{"compound": "Mg2HgZn2Te5", "space_group": "I-4m2", "method": "DFT-HSE06", "computed smallest direct gap [eV]": 1.800}
{"compound": "ordered Hf0.75Ti0.25O2", "space_group": "Pm-3m", "method": "GW (G0W0@r²SCAN)", "computed smallest direct gap [eV]": 3.014}
{"compound": "In2GaBN4", "space_group": "Amm2", "method": "DFT-HSE06", "computed smallest direct gap [eV]": 1.361}
{"compound": "ZrSeTe", "space_group": "I212121", "system": "uniaxially strained by +1% along [010], zero transverse strain", "method": "M06-2X", "computed smallest direct gap [eV]": 4.206, "median energy of the optical transitions [eV]": 6.889}
{"compound": "Sc2OIBr", "space_group": "C2/m", "method": "HSE06+D3(BJ)", "computed smallest direct gap [eV]": 0.654}
{"compound": "BePb4S3Se2", "space_group": "I4/mmm", "method": "HISS+SOC", "computed smallest direct gap [eV]": 1.430}
{"compound": "SnPb5S6", "space_group": "P2/m", "method": "M05-2X", "computed smallest direct gap [eV]": 2.280}
{"compound": "Li2CdSiS3Te", "space_group": "Cm", "method": "DFT-PBEsol", "computed smallest direct gap [eV]": 1.880}